| compound | system | functional | remark | In 1s binding energy shift in the initial-state approximation, relative to the In mean in the pristine film [eV] | initial-state contribution to the In 1s binding energy shift, referenced to the same atom with no defect present [eV] |
|---|---|---|---|---|---|
| amorphous In-Zn oxide (In:Zn = 1:1) | In atom (bonded to 6 O; to 5 O without the defect; 3.38 Å from the defect) at interstitial H (charge -1; as H on metal; nearest metals In at 1.7 Å, In at 1.9 Å, In at 2.7 Å, In at 2.8 Å and In at 3.4 Å) | r2SCAN meta-GGA | not checked against measurements; a learned potential made the glass; usually not the lowest form at this charge; without the cell's charged background, about 0.2 eV higher per unit of positive charge; with the core hole its sign may differ | 0.15 | -0.47 |
| low-density amorphous InGaZnO4 (4.75 g/cm³) | In atom (bonded to 6 O; to 5 O without the defect; 3.97 Å from the defect) at an O vacancy (charge +2; the missing O was bonded to 3 In; nearest metals In at 2.4 Å, In at 2.6 Å, In at 2.9 Å, Zn at 3.1 Å and In at 4.0 Å) | r2SCAN meta-GGA | not checked against measurements; a learned potential made the glass; without the cell's charged background, about 0.2 eV higher per unit of positive charge; with the core hole its sign may differ | -0.10 | -0.02 |